| Compound | Space group | Case | Theory | Remark | Result |
|---|---|---|---|---|---|
| Sr4NiS6 | R-3c, no. 167 | - | GGA-PBEsol | - | direction-averaged hole mass m_h (harmonic mean) 0.665 m0 |
| LiAg2PSe4 | I-42m, no. 121 | - | rMGGAC | - | direction-averaged hole mass m_h (harmonic mean) 0.914 m0; median of the optical transition energies 5.768 eV |
| Pb5S2SeTe2 | C2/m | - | GAM | - | direction-averaged hole mass m_h (harmonic mean) 0.172 m0 |
| Sb4SiSe4S4 | Imm2, no. 44 | - | GGA-PBEsol | doubtful | direction-averaged hole mass m_h (harmonic mean) 0.542 m0 |
| Ga6Al4AsN3P6 | C2, no. 5 | - | GGA-PBEsol | - | direction-averaged hole mass m_h (harmonic mean) 0.268 m0; E_mix (ref. Ga3Al2N2P3 and Ga3Al2As2P3, both I-4m2) 2.374 meV per atom |
| Ag2CdP2S6 | C2/c, no. 15 | - | rVV10 | doubtful | direction-averaged hole mass m_h (harmonic mean) 1.192 m0 |
| In4TeSe2S | P2/m, no. 10 | - | r2SCAN+D3(BJ) | - | direction-averaged hole mass m_h (harmonic mean) 0.240 m0 |
| Li2SiS3 | Cmc21, no. 36 | - | TASK | - | direction-averaged hole mass m_h (harmonic mean) 1.262 m0 |
| Mg6SSe5 | P31m, no. 157 | - | HLE17 | - | direction-averaged hole mass m_h (harmonic mean) 0.790 m0 |
| BaAs2Te2Se6 | P-1, no. 2 | - | r2SCAN+SOC | doubtful | direction-averaged hole mass m_h (harmonic mean) 0.824 m0 |
| SrCaIn2Al2Te4Se4 | P2, no. 3 | - | GGA-PBEsol | - | direction-averaged hole mass m_h (harmonic mean) 0.667 m0; E_mix (ref. SrCaIn2Al2Te8 and SrCaIn2Al2Se8, both P422) 17.88 meV per atom |
| In5AlAs4P2 | P1, no. 1 | - | r²SCAN | - | direction-averaged hole mass m_h (harmonic mean) 0.174 m0; E_mix (ref. In5AlAs6 and In5AlP6, both R3) 4.018 meV per atom |
| HfZrS2Se2 | Pm, no. 6 | two-dimensional crystal, 2 layers | GLLB-SC | - | direction-averaged hole mass m_h (harmonic mean) 0.263 m0 |
| FeWO4Cl | P4/nmm, no. 129 | two-dimensional crystal, 2 layers | TASK | not the ground state; doubtful | direction-averaged hole mass m_h (harmonic mean) 4.025 m0 |
| InAlPSb | P3m1, no. 156 | - | LAK | - | direction-averaged hole mass m_h (harmonic mean) 0.247 m0 |
| Zn3Cd3S2SeTe3 | Cm, no. 8 | - | r²SCAN | - | direction-averaged hole mass m_h (harmonic mean) 0.269 m0; E_mix (ref. Cd6S2SeTe3 and Zn6S2SeTe3, both Cm) 2.734 meV per atom |